Computed values

silyl-transfer reaction WO2Cl2 + SiH4 → WO2(SiH3)Cl + HCl in the gas phase by ωB97X-D3(BJ) => length of the newly formed W–Si bond in the first product 2.56 Å, Mayer bond order of the first product's new tungsten–silicon bond 0.95, Hirshfeld atomic charge of tungsten in product 1 0.68 e, new H–Cl bond length in the second product 1.28 Å, Mayer's bond order for the new hydrogen-chlorine bond in the second-listed product 0.99
silyl-transfer reaction WBr5 + SiH4 → W(SiH3)Br4 + HBr in the gas phase by ωB97X-D3(BJ) => length of the newly formed W–Si bond in the first product 2.55 Å, Mayer bond order of the first product's new tungsten–silicon bond 0.93, Hirshfeld atomic charge of tungsten in product 1 0.31 e, new H–Br bond length in the second product 1.42 Å, Mayer's bond order for the new hydrogen-bromine bond in the second-listed product 0.99
gaseous W(SiMe3)F5 by PBE0-D3(BJ) => central-atom-to-ligand W-Si distance 2.618 Å, shortest center-to-ligand W-F distance 1.844 Å, longest tungsten-fluorine distance from centre to ligand 1.870 Å, intrinsic atomic orbital charge on the central W 2.06 e, Bader charge of the central W atom 2.59 e